Ba3AlSb3 (space group Cmce) by r2SCAN+rVV10 -> gap slope with pressure -37.3 meV/GPa, calculated gap slope with log volume 1.29 eV, calculated least direct gap slope with log volume 1.29 eV, hydrostatic bulk modulus 34.5 GPa
monoclinic CoO₁₀P₂V₂ (space group P2₁/c) by r2SCAN+U -> gap slope with pressure -23.9 meV/GPa, calculated gap slope with log volume 2.11 eV, calculated least direct gap slope with log volume 2.13 eV, log moment slope with log volume 0.13, hydrostatic bulk modulus 88.0 GPa